Calculated properties

| Crystal | Space group | Method | Remark | Formation energy [eV per atom] |
|---|---|---|---|---|
| Mg3Se2S | Pm | r2SCAN+rVV10 | doubtful: it includes the strain energy of another functional's geometry | -1.53 |
| monoclinic Cr2NbSe5S | Cm | r2SCAN+rVV10 | - | -0.82 |
| MoCu4Ni3 | Pmm2 | r²SCAN | - | 0.16 |
| monoclinic Sn2Pd3Au2 | C2/m | HSE06 | doubtful: it includes the strain energy of another functional's geometry | -0.44 |